Crystal  Case  Theory  Remark  ⁶⁷Zn quadrupolar coupling constant C_Q [MHz]
amorphous InGaZnO₄ generated with a cooling rate of 3 K/ps  Zn atom (bonded to 4 O; 3.69 Å from the defect) at interstitial H (charge -1; as a hydroxyl; nearest metals Zn at 2.2 Å, In at 2.6 Å, Ga at 2.6 Å, In at 2.7 Å and In at 2.8 Å)  HSE06 on r2SCAN geometries  such values missed their lab check; a learned potential made the glass; metals trap two of the electrons, and in HSE06 such forms are almost never as stable as charge +1; includes a lasting rearrangement of the glass  14.8